{"compound": "Cr2As", "space_group": "P4/nmm", "system": "(001)-oriented surface, 6.2 Å film", "method": "DFT-PBEsol", "remark": "doubtful", "workfunction [eV]": 4.10}
{"compound": "Cu2Rh3CoMo2", "space_group": "C222", "method": "r2SCAN-L", "remark": "doubtful: it includes the strain energy of another functional's geometry", "E_mix (ref. MoRh2Cu and MoCo2Cu, both I4/mmm) [meV/atom]": 18.71}
{"compound": "GaNa5Ge2", "space_group": "P21/m", "system": "neutral Ge vacancy (VGe) (7-fold site), 32-atom cell", "method": "DFT-r2SCAN", "maximum displacement of a host atom from its unrelaxed position [Å]": 0.273}
{"compound": "Al8HfSc3", "space_group": "Cm", "system": "neutral Sc vacancy (VSc) (next to 12 Al, 1 Hf and 3 Sc), 36-atom cell", "method": "GAM", "DOS within ~0.4 eV of EF [states/eV per atom]": 0.495}